DFT (r2SCAN) gives orthorhombic Y3RhIr2In2Ge [Amm2, orthorhombic] a plasma frequency of 3.23 eV, a rms Fermi velocity of 3.61 ×10⁵ m/s, a resistivity times mean free path of 18.8 ×10⁻¹⁶ Ω m², a lowest plasma frequency of 2.50 eV, a highest plasma frequency of 4.23 eV and a resistivity times mean free path along best axis of 11.3 ×10⁻¹⁶ Ω m².
DFT (r2SCAN) predicts that cubic ScTiCuZn [F-43m, cubic] has a plasma frequency of 4.38 eV, a rms Fermi velocity of 4.73 ×10⁵ m/s, a resistivity times mean free path of 12.7 ×10⁻¹⁶ Ω m² and a spin polarisation of current of -42 %.